gaseous BCl2(NC4H8)⁺, doublet, cation of: dichloro(pyrrolidino)borane; ωB97X-D3(BJ); Hirshfeld partial charge on boron 0.23 e; Hirshfeld charge on each Cl atom 0.05 e; Hirshfeld charge on the pyrrolidino ligand 0.67 e; B Hirshfeld spin population 0.04; per-atom Cl Hirshfeld spin population 0.03; Hirshfeld spin population on the pyrrolidino ligand 0.90